Cs3ReO4 [I-42m]; r2SCAN0; computed band gap: 4.0 eV
K2PdF6 [Fm-3m]; r2SCAN meta-GGA; mean electron effective mass: 1.96 electron masses
Co2PtNi4 [Imm2]; DFT (PBEsol); net magnetic moment: 0.9 μB per atom
Sn5S2SeTe2 [R-3m], under an applied pressure of 2 GPa; DFT (PBEsol); volume: 26 Å³ per atom
FePtPd3Ir3 [Pmm2], spins parallel; DFT (PBEsol); net magnetic moment: 0.4 μB per atom
MnPt2Al [Cmmm], +3% (010) biaxial strain; DFT (PBEsol) (remark: not the ground state); volume: 15 Å³ per atom
C22H12S4 [P-1], under an applied pressure of 3 GPa; DFT-LDA; mean electron effective mass: 2.94 electron masses
TlScF6 [R-3]; r2SCAN meta-GGA (remark: doubtful); hole mass (harmonic mean over directions): 5.649 m_e
GeSi7 [Cm], -1.6% (010) biaxial strain; r2SCAN meta-GGA; longest distance from Ge to its first shell of neighbours: 2.376 Å; strain normal to the (010) plane: 0.808 %
AuCu2Li [I-4m2], same cell size and shape as AuCu2Mg; WC; computed band gap: 0.0 eV
Fe2AlB2 MAB phase, +2.4% [100] uniaxial strain; r2SCAN meta-GGA; longest distance from B to its first shell of neighbours: 1.759 Å; mean transverse strain: -0.568 %
Pd2Te3 [R-3m]; rVV10; volume: 25 Å³ per atom